Calculated properties

Within r2SCAN+D3(BJ), a neutral C vacancy defect (VC) in C2BiO3 (space group C2/m) (36 atoms/cell) is found to have a maximum host-atom displacement of 0.969 Å. A neutral O vacancy (4-fold site) in CaPdO3 (space group Cmcm) (30-atom cell) was studied in r2SCAN, where its maximum host-atom displacement equals 0.111 Å. Within r2SCAN, a neutral native Ni interstitial (Ni(i)) in Au8Ni4Ba (space group I4/mmm) (26 atoms/cell) is found to have a maximum host-atom displacement of 1.026 Å. A neutral native Zr interstitial (Zr(i)) in InZr7 (space group Fm-3m) (32 atoms/cell) was studied in r2SCAN, where its maximum host-atom displacement equals 1.457 Å. A neutral Y interstitial in Y2TiPd9 (space group P4/mmm) (24-atom cell) was studied in r2SCAN (remark: doubtful: the cell's symmetry or starting geometry may have kept it from a lower structure), where its maximum host-atom displacement equals 2.234 Å. Within PBEsol, a neutral native Ti interstitial (Ti(i)) in MnTi4Se8 (space group I-4m2) (26 atoms/cell) is found to have a maximum host-atom displacement of 2.136 Å. Within PBEsol, a neutral Rb interstitial in cubic RbNiF3 (space group Pm-3m) (30-atom cell) is found to have a maximum host-atom displacement of 0.560 Å. Neutral F at an interstitial site (F(i)) in Ga2O3 (space group P6_3/mmc) (40 atoms/cell) was studied in HSE06, where its maximum host-atom displacement equals 0.369 Å. A neutral B interstitial in La2GaSb4 (space group P-4m2) (28-atom cell) was studied in r2SCAN, where its maximum host-atom displacement equals 0.388 Å. Neutral Ar at an interstitial site (Ar(i)) in Pt6Mg2B (space group P4/mmm) (36 atoms/cell) was studied in r2SCAN, where its maximum host-atom displacement equals 0.585 Å. Within PBEsol, a neutral O vacancy defect (VO) (site 4 of 4) in Ti2PbBaO6 (space group Amm2) (30 atoms/cell) is found to have a maximum host-atom displacement of 0.493 Å. Neutral H at an interstitial site (H(i)) in Ge2Si5C (space group Amm2) (32 atoms/cell) was studied in r2SCAN, where its maximum host-atom displacement equals 1.211 Å. Neutral H at an interstitial site (H(i)) in AlRh3La2 (space group R-3m) (24 atoms/cell) was studied in r2SCAN, where its maximum host-atom displacement equals 0.103 Å. Within r2SCAN, a neutral He interstitial in MgIn4Ga4 (space group I4/mmm) (27-atom cell) is found to have a maximum host-atom displacement of 0.287 Å. A neutral Ni vacancy defect (VNi) in NiPt2Co4Fe3 (space group P4mm) (40 atoms/cell) was studied in r2SCAN, where its maximum host-atom displacement equals 0.092 Å. Neutral N at an interstitial site (N(i)) in AgSb3 (space group R-3m) (52 atoms/cell) was studied in r2SCAN, where its maximum host-atom displacement equals 1.270 Å.